r2SCAN meta-GGA predicts that the (010) surface plane of IrScO4 (space group P2_1/c) (7.6 Å thick layer) has a work function of 6.14 eV.
vdW-DF3-opt1 predicts that a (110) thin film of Al5NiRh2Ru2 (ca. 8 Å thick, outermost ruthenium exchanged for copper) has a work function of 4.96 eV.
MS-B86bl gives the (100) surface of MgSc2Au2 (space group P4/mbm) (19.1 Å film) a work function of 3.44 eV.
r2SCAN+rVV10 gives the (11-20) surface plane of PtCoGe4 (space group R-3m) (4.1 Å thick layer) a work function of 4.59 eV.
DFT-LDA predicts that a (101) thin film of AuTa (approximately 12 Å thick, {111} in cubic notation) has a work function of 5.11 eV.
DFT-LDA predicts that the (100) surface of SnPtO4 (space group Cmmm) (16.3 Å film) has a work function of 7.25 eV.
DFT (PBEsol) predicts that the (110) surface of V2MoAu (space group P4/mmm) (8.8 Å film) has a work function of 4.75 eV.
DFT-LDA gives a (0001) film of Ti2W3 (about 9 Å thick ({111} on the underlying cubic axes), with Ge for the outermost Ti) a work function of 5.17 eV.
r2SCAN meta-GGA predicts that the (11-20) surface plane of Sn2Au2LaBa (space group P-3m1) (4.8 Å thick layer) has a work function of 3.33 eV.
DFT (PBEsol) predicts that the (110) surface plane of ZnIr2V (space group P4/mmm) (7.9 Å thick layer) has a work function of 5.01 eV.
TM gives a (001) thin film of In2Zr (approximately 14 Å thick) a work function of 3.88 eV.
DFT (PBEsol) predicts that the (100) surface of HfCoGe (space group Pnma) (9.6 Å film) has a work function of 4.77 eV.
BLYP predicts that the (110) surface of MgScNiCu (space group F-43m) (8.8 Å film) has a work function of 3.19 eV.
r2SCAN+D3(BJ)-ATM+SOC predicts that the (110) surface plane of AlZnAuSc (space group F-43m) (4.5 Å thick layer) has a work function of 4.15 eV.
r2SCAN meta-GGA gives the (0001) surface of Rh4Ni (space group R-3m) (10.7 Å film) (remark: doubtful) a work function of 5.10 eV.
HSE06 hybrid DFT predicts that the (11-20) surface plane of MoNbTi2C4 (space group R-3m) (6.1 Å thick layer) has a work function of 3.95 eV.
HSE06 hybrid DFT predicts that the (100) surface plane of In3AsS2 (space group Immm) (7.9 Å thick layer) has a work function of 4.56 eV.
r2SCAN meta-GGA predicts that the (110) surface of HfPdNi (space group I4mm) (6.9 Å film) has a work function of 4.30 eV.
DFT (PBEsol) gives the (110) surface plane of IrRuO4 (space group I4_1md) (8.9 Å thick layer) a work function of 5.80 eV.
r2SCAN meta-GGA gives a (11-20) film of NbRuCo (about 8 Å thick, with Al for the outermost Co) a work function of 4.29 eV.
HSE06 hybrid DFT gives the (001) surface plane of Al2Cu3Au (space group I4_1/amd) (23.0 Å thick layer) a work function of 4.57 eV.
HSE03 predicts that a (001) thin film of Au2Ba3Ge4 (roughly 9 angstroms thick, using the ordered phase's crystallographic axes, outermost barium atoms replaced by lanthanum) has a work function of 3.87 eV.
HSE06 hybrid DFT predicts that the (10-10) surface plane of GaCu2PtSc4 (space group R-3m) (6.6 Å thick layer) has a work function of 3.38 eV.
optPBE-vdW predicts that the (110) surface plane of Cu5Au4Ni (space group P4/mmm) (8.2 Å thick layer) has a work function of 5.10 eV.